r2SCAN+rVV10 run on one Zn atom on a free-standing h-BN sheet, one layer thick, with a 21.8° grain boundary built from 5-7 dislocation cores with B-B bonds (remark: not checked against measurements) finished: barrier to pass through the sheet from where it lands (from above) = 4.84 eV, barrier to pass through the sheet from where it lands (from below) = 4.82 eV
rev-vdW-DF2 on r2SCAN+rVV10 geometries run on one Al atom on free-standing pristine monolayer 1H-WSe2 (remark: not checked against measurements) finished: barrier to pass through the sheet from where it lands = 2.56 eV
HSE06+rVV10 on r2SCAN+rVV10 geometries run on 1H-WSe₂ monolayer, free-standing, with two side-by-side Se vacancies in the upper Se plane and one Ru atom (remark: not checked against measurements) finished: barrier to pass through the sheet from where it lands (from above) = 3.76 eV, barrier to pass through the sheet from where it lands (from below) = 0.82 eV
RPBE on r2SCAN+rVV10 geometries run on Mn adatom on free-standing 1H-MoSe₂ monolayer with a MoSe_6 vacancy, one Mo removed with all six nearest Se (remark: not checked against measurements; the empty opening is metastable; a trap on the path costs more to leave; leaving the opening costs more) finished: barrier to pass through the sheet from where it lands = 0.09 eV